A Pd substitutional on Zr (Pd_{Zr}) in tetragonal ZrO2 (zirconium(IV) oxide) (P42/nmc) (μ_i = μ_i(pure element) for every species) was studied in r2SCAN with HSE06 band edges (remark: not checked against measurements), where its midgap formation energy equals 10.99 eV and its stable charge state q at midgap E_F equals -2 e.
Within harmonic transition-state theory on rev-vdW-DF2, HCOOH* → HCOO* + H* on Rh(111) precovered with 6.0 Cl/nm² (in-plane cell area 1.01 nm²) (remark: this method missed its lab check on clean surfaces' barriers; any barrier to entering the layer is left out) is found to have a base-10 logarithm of the reaction probability per incident gas molecule at 300 °C, if not blocked by the layer of -1.5.
Al2Ti (Cmmm) (with the a axis shorter than b) was studied in HSE (remark: not checked against measurements), where its resistivity–mean free path product for transport along a, constant-λ approximation equals 14.9 ×10⁻¹⁶ Ω m², its ρ₀λ product along b (constant mean free path approximation) equals 19.1 ×10⁻¹⁶ Ω m², its ρ₀λ product along c (constant mean free path approximation) equals 24.3 ×10⁻¹⁶ Ω m² and its directionally averaged resistivity–mean free path product, constant-λ approximation equals 18.7 ×10⁻¹⁶ Ω m².
NH4⁺-assisted Ge–Si cleavage by aqueous HF2⁻ in the Ge(SiH3)(OH)2-SiH3 model of SiGe (extra explicit H2O: 3, etchant: 1 mol/L, preassociated, mechanism: associative) was studied in r2SCAN-D4/SMD//B3LYP-D4 (remark: this method missed its lab check), where its relative free energy of the product complex (PC) at 25 °C, with the sum of the isolated reactants set to zero equals -23.8 kJ mol⁻¹.